Calculated properties

Formula & System & Theory & Remark & Interatomic C-Ga distance in the activated complex (bond made by the reaction) [Å] & Interatomic B-F distance in the activated complex (bond made by the reaction) [Å] & Boron-carbon distance in the transition-state geometry, for the bond that breaks [Å] & F–Ga distance at the saddle point, shorter of two bonds broken by the reaction [Å] & r‡(F-Ga), longer of two cleaved bonds [Å] & Lower bound on the magnitude of the transition-state imaginary frequency [1/cm] \\
\hline
fluorinated β-Ga$_2$O$_3$(010) with 11.6×10¹⁴ F/cm² & ligand transfer F* + B(CH3)3 → CH3* + BF(CH3)2, which hands CH3 to a top Ga atom (originally bonded to 3 F and 2 O), 1.37 nm² cell & r2SCAN+rVV10 & the surface is metastable, as it has a lower form & 2.06 & 1.59 & 1.86 & 1.86 & 2.55 & 141 \\